Computed values

r²SCAN+rVV10//rev-vdW-DF2 run on reaction RuCp2(g) + 6 O3(g) → Ru(s) + 8 CO2(g) + 2 CO(g) + 5 H2(g) (remark: this method missed its lab check, putting depositions too far uphill) finished: ΔE_elec of reaction = -44.17 eV, ΔG at 200 °C with each gas at 1 bar = -49.94 eV, ΔG at 300 °C with each gas at 1 bar = -51.00 eV, ΔG at 400 °C with each gas at 1 bar = -52.07 eV
optB88-vdW//rev-vdW-DF2 run on overall reaction MoBr₄(g) + 4 SiH(CH₃)₃(g) → Mo(s) + 4 SiBr(CH₃)₃(g) + 2 H₂(g) (remark: this method missed its lab check, putting depositions too far uphill) finished: ΔE_elec of reaction = -2.92 eV, ΔG at 200 °C with each gas at 1 bar = -3.23 eV, ΔG at 300 °C with each gas at 1 bar = -3.28 eV, ΔG at 400 °C with each gas at 1 bar = -3.34 eV